Crystal, Symmetry, Case, Functional, Result
trigonal Cr₂Nb₂C₃Si, P3m1, "(0001) biaxial strain, ε = +1%", DFT-LDA, D(E) averaged from about 0.4 eV below to about 0.4 eV above EF 0.737 states/eV per atom; spin polarisation near the Fermi level 14.82 %; maximum local spin moment 1.171 μB; strain energy 2.308 meV/atom; avg. in-plane stress (+ = tension) 3.389 GPa
HfZrMo2O8, C222, -, BLYP, D(E) averaged from about 0.4 eV below to about 0.4 eV above EF 0.360 states/eV per atom; spin polarisation near the Fermi level 71.71 %; maximum local spin moment 0.964 μB